Formula	Symmetry	Functional	Remark	Energy of mixing from BaMgGa4 and BaMgIn4 in the P6/mmm structure [meV/atom]
Ba-Mg-In-Ga compound BaMgIn₃Ga	No. 156	HSE	doubtful: it includes the strain energy of another functional's geometry	18.55